a-SiO$_{2}$ with OH (reconstructed), one impact of a neutral 25 eV Ar atom, 0 K slab, normal-incidence trajectory whose line lies 1.06 Å from O 2.2 Å under the top and 1.50 Å from Si 2.4 Å under the top; r2SCAN molecular dynamics (remark: not checked against measurements; one trajectory, not a mean; a learned potential made the glass); angle between the outgoing direction of the reflected Ar and the surface normal: 46 °; angle between the incoming and outgoing velocity vectors of the reflected argon: 134 °